Calculated properties

crystal	case	theory	Pt 5d character of the vertically ionized orbital [%]	P 3p character of the vertically ionized orbital [%]	C 2p character of the vertically ionized orbital [%]	O 2p character of the vertically ionized orbital [%]	P 3s character of the vertically ionized orbital [%]	C 2s character of the vertically ionized orbital [%]
gaseous Pt(CO)2(PMe3)	name: dicarbonyl(trimethylphosphine)platinum	ωB97M-V//ωB97X-D3(BJ)	31	22	17	11	6	5